First-principles data

| compound | space group | case | theory | result |
|---|---|---|---|---|
| HfGe | Fm-3m | - | r2SCAN meta-GGA | average DOS within approximately ±0.4 eV of the Fermi level 0.227 states/eV per atom |
| Pd10CaBa | Pmmm | neutral point defect Vac_{Pd} (site 4 of 5), 24-atom cell | v2-sregTM | average DOS within approximately ±0.4 eV of the Fermi level 0.883 states/eV per atom |
| Sn2PtSc6 | P31m | neutral point defect Vac_{Sc} (13-fold site), 27-atom cell | r2SCAN-L | average DOS within approximately ±0.4 eV of the Fermi level 1.166 states/eV per atom |
| Hf2TaSSe5 | - | Bi substituting for Ta in a sheet, 1 in 5 | HSE12s | average DOS within approximately ±0.4 eV of the Fermi level 0.177 states/eV per atom |
| tantalum metal (Ta) | Im-3m | - | r2SCAN+SOC | average DOS within approximately ±0.4 eV of the Fermi level 1.299 states/eV per atom |
| AgZn2MnS4 | I-42m | - | HSE06 hybrid DFT | average DOS within approximately ±0.4 eV of the Fermi level 0.228 states/eV per atom; spin polarization near EF 98.13 %; largest local magnetic moment (spin contribution) 4.271 Bohr magnetons |
| Al3AuNi4 | P4/mmm | point defect Pb_{Al} (site 1 of 3), 1 in 12 | r2SCAN+SOC | average DOS within approximately ±0.4 eV of the Fermi level 0.479 states/eV per atom |
| Bi3Sr5 | P6_3/mcm | point defect Y_{Sr} (3-fold site), 1 in 20 | HSE06 hybrid DFT | average DOS within approximately ±0.4 eV of the Fermi level 0.231 states/eV per atom |
| Pt9Hf2Sb | P4/mmm | - | r2SCAN meta-GGA | average DOS within approximately ±0.4 eV of the Fermi level 0.369 states/eV per atom |
| AlCuPt | P-3m1 | neutral point defect Vac_{Al}, 36-atom cell | HSE06 hybrid DFT | average DOS within approximately ±0.4 eV of the Fermi level 0.282 states/eV per atom |
| SnZnRh4Sc2 | R-3m | point defect In_{Zn}, 1 in 4 | r2SCAN meta-GGA | average DOS within approximately ±0.4 eV of the Fermi level 0.405 states/eV per atom |
| Rh9Sc2La | C2/m | point defect Co_{Rh} (12-fold site), 1 in 27 | HSE12 | average DOS within approximately ±0.4 eV of the Fermi level 0.482 states/eV per atom; spin polarization near EF 3.15 %; net spin magnetisation per cell 0.591 Bohr magnetons; largest local magnetic moment (spin contribution) 2.465 Bohr magnetons |
| WB | C2/c | S substituting for B, 1 in 14 | r2SCAN meta-GGA | average DOS within approximately ±0.4 eV of the Fermi level 0.357 states/eV per atom |
| ScCu3Ga2 | P63/mmc | Ti substituting for Sc, 1 in 6 | GGA-PBEsol | average DOS within approximately ±0.4 eV of the Fermi level 0.391 states/eV per atom |
| SnGa4Zn3Ca2 | C222 | point defect Cd_{Zn} (8-fold site), 1 in 9 | HSE06 hybrid DFT | average DOS within approximately ±0.4 eV of the Fermi level 0.203 states/eV per atom |
| Y3Ir7B2 | C2/m | neutral B vacancy, 36-atom cell | r2SCAN meta-GGA | average DOS within approximately ±0.4 eV of the Fermi level 0.734 states/eV per atom |